{"compound": "K2GeBr4", "space_group": "I4/mmm", "method": "DFT-LDA", "m_e* [m_0]": 0.17}
{"compound": "C4Cl4S3", "space_group": "P-1, No. 2", "method": "HSE06+D3(BJ)", "m_e* [m_0]": 1.47}
{"compound": "PbZrO3", "space_group": "Amm2", "system": "+3% shear strain between [100] and [010]", "method": "EV93", "m_e* [m_0]": 0.39}
{"compound": "AsBiO5Pb", "space_group": "P-1, No. 2", "method": "r2SCAN meta-GGA", "m_e* [m_0]": 0.63}
{"compound": "indium gallium aluminum phosphide (In3GaAl2P6)", "space_group": "C222, No. 21", "method": "MS0", "remark": "doubtful", "m_e* [m_0]": 0.19}
{"compound": "rubidium calcium hydride (Rb2CaH4)", "space_group": "I4/mmm, No. 139", "method": "BEEF-vdW", "m_e* [m_0]": 0.81}
{"compound": "MgZn2HgSe4", "space_group": "Ama2", "method": "r2SCAN meta-GGA", "m_e* [m_0]": 0.11}
{"compound": "AlGa6PSb6", "space_group": "Imm2, No. 44", "system": "-1% biaxial strain in the (001) plane", "method": "GGA-PBEsol", "remark": "doubtful: the gap is so narrow that the bands may be inverted", "m_e* [m_0]": 0.03}
{"compound": "magnesium mercury zinc sulfide (Mg2HgZnS4)", "space_group": "R3m, No. 160", "method": "r2SCAN meta-GGA", "m_e* [m_0]": 0.21}
{"compound": "As2CsMg3PZn", "space_group": "Pmm2, No. 25", "method": "GGA-PBEsol", "m_e* [m_0]": 0.27}
{"compound": "scandium niobium oxide (ScNbO4)", "space_group": "P-4m2, No. 115", "system": "on the lattice of YNbO4", "method": "TPSS", "remark": "doubtful", "m_e* [m_0]": 0.65}
{"compound": "LaYSi2O7", "space_group": "C2/m", "system": "C2 order with 67% unlike pairs", "method": "WC", "m_e* [m_0]": 0.65}